DFT results

When Ba4Cd2Sb3P in Cm is calculated with PET-MAD-S 1.6 (machine-learned potential), the lowest zone-center optical phonon frequency (negative if imaginary) is 42.20 cm-1. We ran TM on Na2GeCl4 in Cmmm (remark: doubtful) and found that its mh* (harmonic average over directions) is 1.958 mₑ. We ran hybrid DFT (HSE06) on PTaO4 in Cm and found that its ⟨d⟩ from the P site to its 4 NNs is 1.834 angstrom. When La2NiZn in Amm2 (under biaxial strain of +3% in the (001) plane) is calculated with hybrid DFT (HSE06), the average volume per atom is 26.8 A^3/atom. We ran DFT (r2SCAN) on Li3POSe3 in Cm and found that its electron band mass is 0.89 mₑ. When WPtHg in P4/nmm is calculated with hybrid DFT (HSE06), the calculated energy band gap is 0.00 eV. When Be4S3O in Amm2 is calculated with HSE06+BSE, the index of refraction at 589 nm (excitons included) is 2.322. We ran optB86b-vdW on Ir4N in Pm-3m and found that its bulk modulus K is 317 GPa. We ran DFT (PBEsol) on ordered HfSi0.25Ge0.75 in Pm and found that its density of states within about 0.4 eV of the Fermi energy is 0.271 states/eV per atom, its isotropic shear modulus μ (Hill approximation) is 82.80 GPa, its E_Hill is 208.8 GPa, its highest phonon frequency at q = 0 for the cell used in the calculation is 354.2 cm-1, its formation energy referenced to the Pnma phases of HfSi and HfGe is 4.904 meV/atom and its isotropic Poisson ratio (VRH) is 0.261. We ran LMBJ on Li2RaGeSe4 in I-42m (+1.6% biaxial strain in the (001) plane) and found that its calculated Eg (direct) is 2.350 eV. We ran DFT (r2SCAN) on Mg2BeCd3Te6 in P3m1 and found that its lowest zone-center optical phonon frequency (negative if imaginary) is 20.47 cm-1 and its basal-plane (⊥ c) lattice thermal conductivity at room temperature is 2.800 W/mK. We ran hybrid DFT (HSE06) on ZrSi2C3 in Imm2 and found that its calculated energy band gap is 1.11 eV. We ran DFT (PBEsol) on YAgO2 in P6_3/mmc (at 8 GPa) and found that its average volume per atom is 15.2 A^3/atom. When NbVAu2 in P4/mmm is calculated with optPBE-vdW, the c13 is 163.7 GPa, the c33 is 227.3 GPa, the c44 is 99.27 GPa, the isotropic Poisson ratio (VRH) is 0.359, the polycrystalline longitudinal sound velocity is 4.241 km s⁻¹ and the polycrystalline transverse sound velocity is 1.987 km s⁻¹. When CsKCd2P2 in P-3m1 is calculated with DFT (PBEsol), the ΔHf is -0.33 eV atom⁻¹. We ran vdW-DF2 on ZrSnNi4 in F-43m (at 2.5 GPa) and found that its density of states within about 0.2 eV of the Fermi energy is 1.153 states/eV per atom.